DFT (r2SCAN) run on Cu (Fm-3m), Mo-Ti pair (Mo on Cu's site and Ti on Cu's site), 108-site supercell finished: Mo–Ti interatomic distance (most energetically favourable geometry identified) = 2.49 angstrom
DFT (r2SCAN) run on wurtzite ZnO (#186), defect pair of S at the O position and the O vacancy, charge 0, Cs symmetry, local vibrational mode: the highest of 3, in a phonon gap (remark: its lab check passed, but had no case like this) finished: Δω_harm (³²S → ³⁴S, defect S atom) = -7.2 cm-1
PBEsol on rescaled r²SCAN geometries run on Ni2Al3 (#164), unsupported nanowire of diameter 1.08 nm with its axis along [2-1-10], made, Al16Ni11 per period, 27 atoms in total (remark: this method missed its lab check on elements' work functions) finished: work function = 4.19 eV
rev-vdW-DF2 run on clean gold (111) surface, ordered monolayer of the phosphonic acid C11H26NO3P (R-PO(OH)2 → RPO3H* + ½ H2, R = 11-aminoundecyl), 4.58 molecules/nm², 1 per cell (remark: this kind of calculation missed its lab check; such changes were mostly too negative; without the herringbone reconstruction) finished: change in work function after coating (Δφ) = -1.14 eV
hybrid DFT (HSE06) run on wurtzite GaN (#186), defect pair of Sc at the Ga position and the Ga vacancy, charge -1, spin 1, about Cs symmetry, nucleus: Ga with 4 N at 1.88 to 1.97 Å, 3.85 Å from the atom with the most spin (remark: the isotropic part lacks core polarization) finished: ⁶⁹Ga principal hyperfine coupling constant (smallest in magnitude) = -4.17 MHz, intermediate-magnitude principal value of the ⁶⁹Ga hyperfine tensor = -4.68 MHz, largest-magnitude principal value of the ⁶⁹Ga hyperfine tensor = -4.87 MHz
transition-state theory on RPBE//r²SCAN+rVV10 run on a-Si2N2O (1.7 NH2 nm⁻², 3.4 OH nm⁻², 3.4 NH nm⁻²), etch step (*NH)2(*O)SiF + HF(g) + NH3(g) → (*NH)(*O)SiF2 + *NH2 + NH3(g) (HF breaking the Si-N back bond, with NH3 as the proton's relay), Si–F = 1.59 Å, Si–O = 1.64 Å and Si–N = 1.69/1.71 Å at the reacting Si before scission of its 1.71 Å bond, 1.18 nm² supercell (remark: r2SCAN+rVV10 missed its lab check on barriers; a higher saddle may lie on the way; a proton is already shared or passed in the adsorbed state; its edge-sharing tetrahedra may be unusually reactive; one patch of a glass that a learned potential made; one site of one small amorphous model; the surface is metastable, as it has a lower form) finished: log10(k/s⁻¹) for barrier crossing from the adsorbed state at 25 °C = -1.7, log10(k/s⁻¹) for barrier crossing from the adsorbed state at 250 °C = 4.1
r²SCAN+rVV10 run on clean m-HfO2(001), surface O atom (bonded to 2 Hf; level with the adsorbate-free surface's top heavy atom) beside reacted Ta(NMe2)5 (split into C8H24N4Ta (on Hf and O) and C2H6N (on Hf)), coverage 0.95 × 10¹⁴ cm⁻² (remark: the surface is metastable, as it has a lower form; includes a rearrangement of the slab; other products may be lower) finished: shortest O–Hf bond length = 1.95 angstrom, d_max(O–Hf) = 1.99 angstrom
LC-ωPBE-D3(BJ)/SMD//B3LYP-D4 run on aqueous etch step in which water, assisted by H3PO4, cleaves the Si-Si bond of the Si cluster model SiH2(OH)-SiH3, with 3 extra water molecules treated explicitly, 1 mol L⁻¹ etchant, direct pathway involving no adduct (remark: this method missed its lab check; the change with temperature is unreliable) finished: log10(k_Eyring/s⁻¹) per bond at 80 °C with 1 mol/L etchant = -7.8, log10(k_Eyring/s⁻¹) per bond at 160 °C with 1 mol/L etchant = -5.8
DFT-PBEsol run on amorphous InGaZnO4 slab bearing 6.9 OH per square nanometer of surface, band of the Ga-O stretch of OH bonded to Ga (the higher in wavenumber of 2 such; one mode per cell) at the reacting site before the step O-HfCl3* + H2O → O-HfCl2(OH)* + HCl (earlier: HfCl4 binds at O-H and loses Cl as HCl), cell area 1.2 nm² (remark: not checked against measurements; one small patch, and a learned potential made the glass; other bonds also changed, which the equation doesn't show) finished: IIR per cell (E ⊥ surface) = 18 km/mol
DFT (r2SCAN) run on cubic Y2O3 (Ia-3), Ge on Y's site next to interstitial H, charge 0, on the Y site with 6 O at 2.28 Å, atom: O with 1 H at 1.00 Å and 3 Y at 2.27 to 2.39 Å, 1.0 Å from the defect finished: ground-state partial charge on oxygen from Bader analysis = -1.40 e, Bader charge difference Δq of O (defective minus pristine crystal) = 0.07 e
hybrid DFT (HSE06) run on low quartz (SiO2), defect pair of S at the O position and the Si vacancy, lowest formation energy configuration for each q (remark: not checked against measurements) finished: change in defect formation energy at -1.5% volumetric strain under hydrostatic deformation, charge state +2, Fermi level at the VBM = -31 meV, change in defect formation energy at +1.5% volumetric strain under hydrostatic deformation, charge state +2, Fermi level at the VBM = 48 meV, E_form(ε_biax = -2%) − E_form(ε_biax = 0), (001) plane, q = +2, EF = EV = -56 meV, E_form(ε_biax = +2%) − E_form(ε_biax = 0), (001) plane, q = +2, EF = EV = 164 meV, change in defect formation energy at -1% strain under uniaxial stress along [100] for charge state +2, most favorable orientation, Fermi level at the VBM = -59 meV, change in defect formation energy at +1% strain under uniaxial stress along [100] for charge state +2, most favorable orientation, Fermi level at the VBM = 20 meV
RPBE//rev-vdW-DF2 run on CH3CCH adsorbate on the NiAl(110) slab with mixed Al–Ni termination and a pre-existing adlayer of 5.3 Al(CH3) units per nm², surface cell area 0.94 nm² (remark: the same calculation in rev-vdW-DF2 missed its lab check on clean surfaces) finished: adsorption energy ΔE_ads (exothermic negative) = -0.53 eV, ΔΔE_ads vs. clean surface (positive = weaker binding) = 0.60 eV
binary-encounter-Bethe (BEB) theory on G0W0 levels//ωB97X-D3(BJ) run on gaseous Ti(NHMe)4, name: tetrakis(methylamido)titanium (remark: not checked against measurements) finished: total electron-impact ionization cross section at the peak = 28.5 Å², position of the maximum in the electron ionisation cross-section = 74 eV
HSE06 on r²SCAN geometries run on amorphous gallium-zinc oxide (5:1 Ga:Zn), O atom (bonded to 3 Ga at 1.87 to 1.91 Å), sample 6, generated by quenching, no defect introduced (remark: such values missed their lab check; a learned potential made the glass) finished: nuclear quadrupole coupling constant C_Q of ¹⁷O = 6.58 MHz
optB88-vdW//rev-vdW-DF2 run on reaction Al(N(CH3)2)3* → Al(N(CH3)2)2* + N(CH3)2* on Al-terminated RuAl(100) precovered with 16.1 O per nm², surface cell area 1.61 nm² (remark: the same calculation in rev-vdW-DF2 missed its lab check on clean surfaces' barriers; the surface itself rearranges; counts from the reactant's rearranged layer; the top may be too high, as its layer is in a higher form than the reactant's; may include a further rebuilding of the surface; any barrier to entering the layer is left out; only an estimate, as no saddle converged) finished: Ea,app (from the gas-phase reactant) = -1.88 eV
r²SCAN on HSE06 geometries run on C (Fd-3m), Si on C's site next to interstitial C, charge +1, spin 1/2, about Cs symmetry, nucleus: C with 4 C at 1.48 to 1.58 Å, 2.18 Å from the atom with the most spin, mean of 2 alike finished: Voronoi spin population of the atom = 0.020 electrons